Computed values

| Formula | Symmetry | Theory | Absorption of a small sphere in water (400 to 700 nm) [μm²/μm³] | Absorption of a small sphere in water (700 to 1350 nm) [μm²/μm³] |
|---|---|---|---|---|
| Zr4GaN2 | Cmcm | r2SCAN | 16 | 5.8 |
| GeIr2Si | Pmn21 | r2SCAN | 9.5 | 8.1 |
| LuZn12 | I4/mmm | r2SCAN | 7.8 | 3.7 |
| HfInIrRu | F-43m | r2SCAN | 10 | 2.9 |
| In3Sc4Zr | I4/mmm | r2SCAN | 18 | 5.9 |
| AuPd4Sb3Sr2 | P-4m2 | r2SCAN | 28 | 8.7 |
| AgHf2Mg | P4mm | r2SCAN | 14 | 4.1 |
| B6MoSc2 | P6/mmm | r2SCAN | 15 | 5.2 |
| Al4La3Pd2 | C2/m | r2SCAN | 22 | 5.1 |
| Ag2Ga6Sr | Immm | r2SCAN | 11 | 5.1 |
| MgTaCoRu | F-43m | r2SCAN | 9.3 | 4.2 |
| Au2GaBi | Pmmn | r2SCAN | 14 | 2.5 |